Calculated properties

Q: What does ωB97X-D3(BJ) give for gaseous BH(PH3) (name: hydrido(phosphine)boron)?
A: The distance from central B to ligand H is 1.185 Å, the B–P separation is 1.805 Å and the H–B–P angle is 136 °.

Q: What does ωB97M-V/SMD//B3LYP-D4 give for the aqueous oxidation of the Si-Si bond of Si(SiH3)(OH)2-SiH3 (a cluster model of silicon) by H2O2 with HCl (3 further explicit waters, etchant at 1 mol/L, its parts already together, multistep oxidation) (remark: this method missed its lab check; the change with temperature is unreliable)?
A: The Δ‡G at 80 °C (greatest increase from the reactants or any preceding local minimum) is 99.7 kJ mol⁻¹ and the log₁₀(k_TST/s⁻¹) per bond (80 °C, [preassociated etchant] = 1 M) is -1.9.

Q: What does r2SCAN+rVV10 give for the reaction Hf* + 4 F* + 3 CH3OH(g) → Hf vacancy + HfF(OCH3)3(g) + 3 HF(g) at a top Hf atom (originally bonded to already come out onto the surface, 6.3 Å from its site, and has 6 F) on fluorinated monoclinic HfO2(-111), with 18.3 F per nm² (in a rebuilt form of the surface, 1.31 nm² cell) (remark: this method missed its lab check on which materials etch; the surface has many rebuilt forms, and lower ones may exist; the surface is metastable, as it has a lower form)?
A: The overall reaction energy per removed atom is 4.17 eV.

Q: What does HSE06 (relaxed in HSE06) give for F on O's site in amorphous In-Ga-Zn oxide (In:Ga:Zn = 3:1:1) (at an O site originally bonded to Ga at 1.86 Å, Zn at 2.06 Å, In at 2.34 Å, In at 2.48 Å) (remark: a learned potential made the glass; not checked against measurements; one site in one model)?
A: The reaction energy ΔE for V_O (charge 0) + ½F2 → filled site (charge +1) with EF at the conduction band minimum (negative if favourable) is -5.03 eV and the reaction energy ΔE for V_O (charge +2) + ½F2 → filled site (charge +1) with EF at the conduction band minimum (negative if favourable) is -3.36 eV.

Task: estimate the rev-vdW-DF2 result for the dissociation of adsorbed SiF4 into adsorbed SiF3 and adsorbed F on the Ru/Si-terminated (110) surface of CsCl-type RuSi (remark: not checked against measurements).
Answer: ΔE_rxn (species adsorbed separately) -0.30 eV

Q: What does HSE06 on r2SCAN geometries give for an O atom (bonded to 2 In and 2 Zn; 3.89 Å from the defect) at interstitial H (charge +1; as a hydroxyl; nearest metals In at 2.6 Å, Zn at 2.6 Å, Ga at 2.7 Å, In at 2.8 Å and Zn at 2.8 Å) in amorphous InGaZnO4 with a low mass density of 5.24 g cm⁻³ (remark: such values missed their lab check; a learned potential made the glass)?
A: The ¹⁷O C_Q is -1.77 MHz.

Q: What does DD-PBE0 on HSE06 geometries give for La incorporated on the Hf sublattice in m-HfO2 (charge +1, spin 1, about C1 symmetry, nucleus: Hf with 7 O at 2.02 to 2.45 Å, 2.05 Å from the atom with the most spin) (remark: a lower, rearranged state exists)?
A: The net unpaired spin inside the atomic Voronoi polyhedron is -0.013 electrons.

Q: What does r2SCAN give for near-interfacial H_i defect in an a-SiO2/a-InGaZnO4 stack (3.5 Å into the amorphous InGaZnO4 from interface 1, bonded to 1 O at charge +1, bonded to 1 Ga at charge -1) (remark: one site in one model; one charge is only metastable; its depth differs with its charge; the same calculation in HSE06 missed its lab check)?
A: The +1/-1 trap level above the valence band edge of amorphous InGaZnO4 is 2.71 eV.